crystal; space group; theory; HSE06 band gap reduction due to spin-orbit coupling [eV]
Pd3Tl2S2; R-3m; HSE06 with spin-orbit coupling; 0.00